First-principles data

hydroxylated hexagonal La2O3(0001), with 10.0 OH per nm², adsorbed product of the step O-H* + AlCl3 → O-AlCl2* + HCl, coverage 0.83 per nm² | r2SCAN on r2SCAN+rVV10 geometries (remark: one of several forms of this termination; the surface is metastable, as it has a lower form; the product may have lower forms) | change in the vacuum energy level from the adsorbate-free to the adsorbate-covered surface 1.21 eV
amorphous Si<sub>3</sub>N<sub>4</sub> slab with 4.3 F/nm² and 4.3 NH/nm² on its surface, intact adsorbed GaMe3, surface coverage 0.86 nm⁻² | r2SCAN on r2SCAN+rVV10 geometries (remark: one small patch, and a learned potential made the glass; the surface is metastable, as it has a lower form) | change in the vacuum energy level from the adsorbate-free to the adsorbate-covered surface 0.66 eV